DFT results

scalar-relativistic CCSD(T) gives an isolated pair of neutral Ti and Kr atoms (lowest electronic state found, head-on collision, by centre-of-mass energy) (remark: not checked against measurements) a distance of closest approach (at 1 eV) of 2.389 Å, a distance of closest approach (at 3 eV) of 2.031 Å, a distance of closest approach (at 10 eV) of 1.694 Å, a distance of closest approach (at 30 eV) of 1.390 Å, a distance of closest approach (at 100 eV) of 1.069 Å and a distance of closest approach (at 300 eV) of 0.809 Å.

scalar-relativistic CCSD(T) predicts that the Ti–Sb pair (neutral atoms, isolated) (energies in the center-of-mass system, collision at zero impact parameter, lowest state found) (remark: not checked against measurements) has a distance of closest approach (at 100 eV) of 1.132 Å, a distance of closest approach (at 300 eV) of 0.856 Å and a distance of closest approach (at 1000 eV) of 0.609 Å.

scalar-relativistic r2SCAN gives the Na–Lu pair (neutral atoms, isolated) (energies in the center-of-mass system, collision at zero impact parameter, lowest state found) (remark: not checked against measurements) a distance of closest approach (at 1000 eV) of 0.520 Å and a distance of closest approach (at 3000 eV) of 0.3571 Å.

scalar-relativistic PBE0 predicts that the Li–Au pair (neutral atoms, isolated) (energies in the center-of-mass system, collision at zero impact parameter, lowest state found) (remark: not checked against measurements) has a distance of closest approach (at 1000 eV) of 0.3583 Å and a distance of closest approach (at 3000 eV) of 0.2239 Å.

scalar-relativistic ωB97M-V gives an isolated pair of neutral Si and Cr atoms (lowest electronic state found, head-on collision, by centre-of-mass energy) (remark: not checked against measurements) a distance of closest approach (at 1000 eV) of 0.443 Å and a distance of closest approach (at 3000 eV) of 0.2915 Å.

scalar-relativistic LDA gives an isolated pair of neutral Kr and Mo atoms (lowest electronic state found, head-on collision, by centre-of-mass energy) (remark: not checked against measurements) a distance of closest approach (at 1000 eV) of 0.639 Å and a distance of closest approach (at 3000 eV) of 0.4596 Å.

scalar-relativistic CCSD(T) gives an isolated pair of neutral Ar and Cs atoms (lowest electronic state found, head-on collision, by centre-of-mass energy) (remark: not checked against measurements) a distance of closest approach (at 1 eV) of 2.654 Å, a distance of closest approach (at 3 eV) of 2.322 Å, a distance of closest approach (at 10 eV) of 1.938 Å, a distance of closest approach (at 30 eV) of 1.571 Å, a distance of closest approach (at 100 eV) of 1.191 Å and a distance of closest approach (at 300 eV) of 0.878 Å.

scalar-relativistic r2SCAN predicts that an isolated pair of neutral K and Rh atoms (lowest electronic state found, head-on collision, by centre-of-mass energy) (remark: not checked against measurements) has a distance of closest approach (at 1 eV) of 1.802 Å, a distance of closest approach (at 3 eV) of 1.677 Å, a distance of closest approach (at 10 eV) of 1.492 Å, a distance of closest approach (at 30 eV) of 1.279 Å, a distance of closest approach (at 100 eV) of 1.022 Å and a distance of closest approach (at 300 eV) of 0.803 Å.

scalar-relativistic PBE0 predicts that an isolated pair of neutral S and Cd atoms (lowest electronic state found, head-on collision, by centre-of-mass energy) (remark: not checked against measurements) has a distance of closest approach (at 1 eV) of 1.840 Å, a distance of closest approach (at 3 eV) of 1.729 Å, a distance of closest approach (at 10 eV) of 1.536 Å, a distance of closest approach (at 30 eV) of 1.300 Å, a distance of closest approach (at 100 eV) of 1.024 Å and a distance of closest approach (at 300 eV) of 0.798 Å.

scalar-relativistic ωB97M-V gives a system of two uncharged Mo atoms in free space (energies in the center-of-mass system, collision at zero impact parameter, lowest state found) (remark: not checked against measurements) a distance of closest approach (at 1000 eV) of 0.670 Å and a distance of closest approach (at 3000 eV) of 0.4755 Å.

scalar-relativistic MP2 gives an isolated pair of neutral C and Ir atoms (lowest electronic state found, head-on collision, by centre-of-mass energy) (remark: not checked against measurements) a distance of closest approach (at 300 eV) of 0.646 Å, a distance of closest approach (at 1000 eV) of 0.4448 Å and a distance of closest approach (at 3000 eV) of 0.2967 Å.

scalar-relativistic Hartree-Fock predicts that the Mg–Sn pair (neutral atoms, isolated) (energies in the center-of-mass system, collision at zero impact parameter, lowest state found) (remark: not checked against measurements) has a distance of closest approach (at 1 eV) of 2.192 Å, a distance of closest approach (at 3 eV) of 1.982 Å, a distance of closest approach (at 10 eV) of 1.655 Å, a distance of closest approach (at 30 eV) of 1.322 Å, a distance of closest approach (at 100 eV) of 1.015 Å and a distance of closest approach (at 300 eV) of 0.774 Å.

scalar-relativistic ωB97M-V gives the Cu–Ge pair (neutral atoms, isolated) (energies in the center-of-mass system, collision at zero impact parameter, lowest state found) (remark: not checked against measurements) a distance of closest approach (at 1 eV) of 1.720 Å, a distance of closest approach (at 3 eV) of 1.627 Å, a distance of closest approach (at 10 eV) of 1.448 Å, a distance of closest approach (at 30 eV) of 1.234 Å, a distance of closest approach (at 100 eV) of 0.996 Å and a distance of closest approach (at 300 eV) of 0.785 Å.

scalar-relativistic Hartree-Fock gives the Nb–Ta pair (neutral atoms, isolated) (energies in the center-of-mass system, collision at zero impact parameter, lowest state found) (remark: not checked against measurements) a distance of closest approach (at 300 eV) of 0.937 Å, a distance of closest approach (at 1000 eV) of 0.703 Å and a distance of closest approach (at 3000 eV) of 0.519 Å.

scalar-relativistic Hartree-Fock gives the Ne–Kr pair (neutral atoms, isolated) (energies in the center-of-mass system, collision at zero impact parameter, lowest state found) (remark: the same calculation in r2SCAN missed its lab check on noble gases' repulsion below 80 eV) a distance of closest approach (at 1000 eV) of 0.4521 Å and a distance of closest approach (at 3000 eV) of 0.2958 Å.

scalar-relativistic r2SCAN predicts that the Kr–Lu pair (neutral atoms, isolated) (energies in the center-of-mass system, collision at zero impact parameter, lowest state found) (remark: not checked against measurements) has a distance of closest approach (at 1000 eV) of 0.678 Å and a distance of closest approach (at 3000 eV) of 0.501 Å.